When FeTa₅ (P4/mmm) (+2.4% (100) biaxial strain) is calculated with HSE06, the average DOS within approximately ±0.2 eV of the Fermi level is 0.779 states/eV per atom, the spin polarization ratio near the Fermi energy is 9.73 %, the maximum spin magnetic moment on a single atom is 2.712 Bohr magnetons, the E(ε) − E(0) is 13.84 meV per atom and the mean in-plane normal stress in the tension-positive convention is 4.209 GPa.
We ran LDA+SOC on IrRh₃ (Pm3̄m) ([001] axis strained uniaxially by +3%) and found that its average DOS within approximately ±0.2 eV of the Fermi level is 1.294 states/eV per atom and its average band velocity magnitude at EF is 4.685 10⁵ m/s.
When Ti3WC3N (R3m) is calculated with rev-vdW-DF2, the average DOS within approximately ±0.2 eV of the Fermi level is 0.361 states/eV per atom.
We ran HSE06 on NiRhMg₄ (P4/mmm) (remark: doubtful) and found that its average DOS within approximately ±0.2 eV of the Fermi level is 0.289 states/eV per atom.
We ran PBEsol on FeB-type TiSi (-0.5% (001) biaxial strain) and found that its average DOS within approximately ±0.2 eV of the Fermi level is 0.300 states/eV per atom, its E(ε) − E(0) is 0.789 meV per atom and its mean in-plane normal stress in the tension-positive convention is -1.724 GPa.
We ran HSE06 on Al₄PtIr (C2/m) and found that its average DOS within approximately ±0.2 eV of the Fermi level is 0.183 states/eV per atom, its Voigt–Reuss–Hill shear modulus is 93.83 GPa, its E_VRH is 240.5 GPa, its Hill-averaged Poisson ratio is 0.281, its vL (polycrystal) is 5.661 km/s and its transverse wave speed cT in a polycrystalline solid is 3.122 km/s.
We ran r2SCAN on Zr₄Hf (Immm) (-1% (010) biaxial strain) and found that its average DOS within approximately ±0.2 eV of the Fermi level is 0.806 states/eV per atom, its E(ε) − E(0) is 3.010 meV per atom and its mean in-plane normal stress in the tension-positive convention is -2.133 GPa.
When PdLaGe₂Si (I4mm) (-2% (100) biaxial strain) is calculated with HISS, the average DOS within approximately ±0.2 eV of the Fermi level is 0.203 states/eV per atom and the mean in-plane normal stress in the tension-positive convention is -4.409 GPa.